When ordered In0.5Ga0.5S (R3m, No. 160) is calculated with TASK, the calculated energy gap is 2.39 eV.

We ran r²SCAN on ScMg7N2 (scandium magnesium nitride) (P-3m1, No. 164) and found that its calculated energy gap is 0.00 eV.